Relaxed structures from a DFT study of SiHI2 adsorbed on Ru/Si-terminated CsCl-type RuSi(110) precovered with 12.3 F per nm²

They can include metastable forms and reference structures, such as a clean host or a free molecule. Learned potentials proposed many of the starting structures, and made any amorphous part.

A slab (F12HI2Ru32Si33), relaxed in rev-vdW-DF2 with the first 32 atoms held:
80
Lattice="10.1525 0 0 -3.3842 9.5719 0 0 0 22.5" pbc="T T F"
Ru 0.846 1.196 6
Si 3.384 1.196 6
Ru 5.922 1.196 6
Si 8.46 1.196 6
Si 0 3.59 6
Ru 2.538 3.59 6
Si 5.076 3.59 6
Ru 7.614 3.59 6
Ru -0.846 5.982 6
Si 1.692 5.982 6
Ru 4.23 5.982 6
Si 6.768 5.982 6
Si -1.692 8.375 6
Ru 0.846 8.375 6
Si 3.384 8.375 6
Ru 5.922 8.375 6
Si 0 0 8.072
Ru 2.538 0 8.072
Si 5.076 0 8.072
Ru 7.614 0 8.072
Ru -0.846 2.393 8.072
Si 1.692 2.393 8.072
Ru 4.23 2.393 8.072
Si 6.768 2.393 8.072
Si -1.692 4.786 8.072
Ru 0.846 4.786 8.072
Si 3.384 4.786 8.072
Ru 5.922 4.786 8.072
Ru -2.538 7.179 8.072
Si 0 7.179 8.072
Ru 2.538 7.179 8.072
Si 5.076 7.179 8.072
Ru 2.551 3.605 10
Ru -0.848 5.954 10.016
Ru 4.224 6.002 10.025
Ru 0.869 8.381 10.032
Ru 5.904 1.172 10.103
Ru 0.819 1.253 10.057
Si -0.006 3.589 10.134
Ru 7.651 3.553 10.095
Ru 5.982 8.433 10.103
Si 3.418 1.243 10.15
Si 5.158 3.593 10.17
Si 1.668 6.004 10.179
Si -1.614 8.334 10.156
Si 3.47 8.333 10.229
Si 8.429 1.253 10.349
Si 6.711 6.102 10.261
Si 1.643 2.473 11.997
Si -1.669 4.758 12.046
Ru 5.899 4.813 12.034
Ru 2.474 0.122 12.084
Ru 4.029 2.523 12.129
Ru 0.887 4.73 12.066
Ru -2.29 7.193 12.053
Ru 4.185 9.547 12.136
Ru 2.49 7.125 12.223
Si 1.578 9.393 12.194
Si 6.67 9.508 12.269
Ru -0.812 2.388 12.376
Si 3.384 4.868 12.578
F 5.655 0.591 13.542
F 6.131 3.164 13.693
F 6.842 8.65 13.716
F -0.74 7.082 13.751
H -0.797 9.433 13.847
F 5.409 6.47 13.863
Si 2.89 1.481 14.034
Si 0.914 6.914 13.951
Si 7.708 2.807 14.089
Si 3.966 7.264 14.057
F 3.499 4.59 14.215
F 4.461 8.815 14.315
F 0.832 5.369 14.506
I 0.513 2.222 14.883
F 8.028 4.159 14.926
F 7.494 1.74 15.264
F 1.024 7.81 15.278
F 3.594 6.878 15.562
I 3.999 1.564 16.205

A slab (F12HI2Ru32Si33), relaxed in rev-vdW-DF2 with the first 32 atoms held:
80
Lattice="10.1525 0 0 -3.3842 9.5719 0 0 0 22.5" pbc="T T F"
Ru 0.846 1.196 6
Si 3.384 1.196 6
Ru 5.922 1.196 6
Si 8.46 1.196 6
Si 0 3.59 6
Ru 2.538 3.59 6
Si 5.076 3.59 6
Ru 7.614 3.59 6
Ru -0.846 5.982 6
Si 1.692 5.982 6
Ru 4.23 5.982 6
Si 6.768 5.982 6
Si -1.692 8.375 6
Ru 0.846 8.375 6
Si 3.384 8.375 6
Ru 5.922 8.375 6
Si 0 0 8.072
Ru 2.538 0 8.072
Si 5.076 0 8.072
Ru 7.614 0 8.072
Ru -0.846 2.393 8.072
Si 1.692 2.393 8.072
Ru 4.23 2.393 8.072
Si 6.768 2.393 8.072
Si -1.692 4.786 8.072
Ru 0.846 4.786 8.072
Si 3.384 4.786 8.072
Ru 5.922 4.786 8.072
Ru -2.538 7.179 8.072
Si 0 7.179 8.072
Ru 2.538 7.179 8.072
Si 5.076 7.179 8.072
Ru 0.832 1.233 10.011
Ru 2.55 3.602 10.004
Ru -0.838 5.98 9.999
Ru 4.208 5.999 10.012
Ru 5.91 1.204 10.067
Si -0.027 3.596 10.137
Ru 7.652 3.594 10.079
Ru 0.888 8.41 10.062
Ru 5.984 8.409 10.069
Si 3.404 1.218 10.165
Si 5.147 3.578 10.178
Si 1.647 6.001 10.206
Si 6.72 6.049 10.205
Si 3.425 8.331 10.184
Si -1.613 8.358 10.159
Si 8.402 1.207 10.277
Si 1.667 2.449 11.983
Ru 5.851 4.862 12.006
Ru -2.305 7.117 11.997
Ru 2.425 0.111 12.089
Ru 4.047 2.468 12.142
Ru 0.861 4.697 12.076
Ru 4.16 9.517 12.146
Ru -0.775 2.305 12.246
Ru 2.501 7.126 12.24
Si 6.697 9.382 12.346
Si 8.409 4.604 12.418
Si 1.675 9.477 12.39
Si 3.342 4.839 12.582
Si 7.371 1.895 13.471
F 6.014 2.882 13.509
F -0.71 7.179 13.676
F 5.423 6.463 13.869
F 6.84 8.712 13.866
H -0.911 9.559 13.92
F 5.074 0.276 14.042
F 8.118 4.75 14.049
Si 0.911 6.889 13.951
Si 2.852 1.545 14.118
Si 3.964 7.218 14.087
F 3.456 4.561 14.219
F 0.747 5.311 14.401
F 4.418 8.773 14.37
I 0.376 2.3 14.792
F 7.47 1.733 15.063
F 1.005 7.622 15.368
F 3.611 6.798 15.586
I 3.704 1.783 16.407

A slab (F12HI2Ru32Si33), relaxed in rev-vdW-DF2 with the first 32 atoms held:
80
Lattice="10.1525 0 0 -3.3842 9.5719 0 0 0 22.5" pbc="T T F"
Ru 0.846 1.196 6
Si 3.384 1.196 6
Ru 5.922 1.196 6
Si 8.46 1.196 6
Si 0 3.59 6
Ru 2.538 3.59 6
Si 5.076 3.59 6
Ru 7.614 3.59 6
Ru -0.846 5.982 6
Si 1.692 5.982 6
Ru 4.23 5.982 6
Si 6.768 5.982 6
Si -1.692 8.375 6
Ru 0.846 8.375 6
Si 3.384 8.375 6
Ru 5.922 8.375 6
Si 0 0 8.072
Ru 2.538 0 8.072
Si 5.076 0 8.072
Ru 7.614 0 8.072
Ru -0.846 2.393 8.072
Si 1.692 2.393 8.072
Ru 4.23 2.393 8.072
Si 6.768 2.393 8.072
Si -1.692 4.786 8.072
Ru 0.846 4.786 8.072
Si 3.384 4.786 8.072
Ru 5.922 4.786 8.072
Ru -2.538 7.179 8.072
Si 0 7.179 8.072
Ru 2.538 7.179 8.072
Si 5.076 7.179 8.072
Ru 0.823 1.242 10.021
Ru 2.546 3.584 9.99
Ru 4.202 5.976 9.981
Ru 5.948 8.414 10.001
Ru 5.873 1.184 10.121
Si -0.003 3.592 10.148
Ru 7.664 3.56 10.082
Ru -0.857 5.966 10.065
Si 6.666 6.034 10.118
Ru 0.844 8.405 10.07
Si 3.362 1.201 10.187
Si 5.127 3.574 10.159
Si 1.658 6.001 10.192
Si -1.671 8.323 10.242
Si 3.474 8.358 10.199
Si 8.449 1.226 10.28
Si 1.643 2.412 11.978
Ru 5.938 4.795 11.979
Ru 7.503 7.11 11.993
Ru 2.363 0.076 12.143
Ru 0.973 4.709 12.072
Ru 4.009 2.503 12.15
Ru 2.615 7.081 12.164
Si 1.803 9.409 12.187
Ru 4.362 9.467 12.158
Ru -0.777 2.353 12.336
Si -1.561 4.71 12.251
Si 3.509 4.88 12.73
Si 6.695 9.351 12.788
F 6.099 2.799 13.526
F 5.773 6.505 13.646
Si 4.424 7.542 13.575
F 5.026 0.215 13.813
F -1.779 5.361 13.772
Si 7.628 2.291 13.945
F -0.269 7.625 13.925
H 2.353 0.141 13.969
Si 2.933 1.625 14.127
Si 1.229 6.994 14.06
F 0.81 5.416 14.329
F 3.653 4.77 14.374
F 6.816 9.02 14.402
F 7.365 0.82 14.572
I 0.538 2.506 14.846
F 4.323 7.767 15.148
F 7.768 3.162 15.289
F 1.65 7.456 15.528
I 3.912 1.765 16.372

A slab (F12Ru32Si32), relaxed in rev-vdW-DF2 with the first 32 atoms held:
76
Lattice="10.1525 0 0 -3.3842 9.5719 0 0 0 22.5" pbc="T T F"
Ru 0.846 1.196 6
Si 3.384 1.196 6
Ru 5.922 1.196 6
Si 8.46 1.196 6
Si 0 3.59 6
Ru 2.538 3.59 6
Si 5.076 3.59 6
Ru 7.614 3.59 6
Ru -0.846 5.982 6
Si 1.692 5.982 6
Ru 4.23 5.982 6
Si 6.768 5.982 6
Si -1.692 8.375 6
Ru 0.846 8.375 6
Si 3.384 8.375 6
Ru 5.922 8.375 6
Si 0 0 8.072
Ru 2.538 0 8.072
Si 5.076 0 8.072
Ru 7.614 0 8.072
Ru -0.846 2.393 8.072
Si 1.692 2.393 8.072
Ru 4.23 2.393 8.072
Si 6.768 2.393 8.072
Si -1.692 4.786 8.072
Ru 0.846 4.786 8.072
Si 3.384 4.786 8.072
Ru 5.922 4.786 8.072
Ru -2.538 7.179 8.072
Si 0 7.179 8.072
Ru 2.538 7.179 8.072
Si 5.076 7.179 8.072
Ru 0.857 1.214 10.01
Ru 2.526 3.6 9.984
Ru 7.631 3.593 10.021
Ru 0.857 8.37 10.024
Ru 5.92 8.383 9.998
Ru 5.916 1.16 10.092
Si 0.04 3.579 10.148
Ru 4.207 5.944 10.07
Ru -0.858 5.982 10.073
Si 3.347 1.182 10.171
Si 8.422 1.208 10.239
Si 5.097 3.52 10.186
Si 1.651 6.003 10.242
Si 6.661 5.999 10.218
Si -1.695 8.321 10.2
Si 3.431 8.315 10.184
Ru 4.005 2.479 12.03
Ru 7.471 7.199 12.049
Ru -0.83 2.369 12.13
Ru 5.991 4.61 12.052
Si -1.594 4.742 12.052
Ru 0.972 4.674 12.101
Ru -0.935 9.536 12.062
Ru 4.312 9.455 12.066
Si 1.568 2.259 12.223
Ru 2.536 7.226 12.232
Si 5.055 0.053 12.274
Si 3.451 4.952 12.42
Si -0.009 0.054 12.689
F -0.52 7.802 13.705
F 5.155 0.711 13.798
F 6.491 3.164 13.83
F 5.619 6.794 13.763
F 3.84 4.629 14.014
Si 0.989 7.128 13.986
Si 4.06 7.336 14.041
Si 8.098 2.809 14.162
F 0.557 5.581 14.335
F 4.378 8.926 14.333
F -3.155 9.379 14.287
F 8.498 4.155 14.955
F 7.981 1.725 15.318
F 1.257 7.765 15.421
F 3.818 6.799 15.516
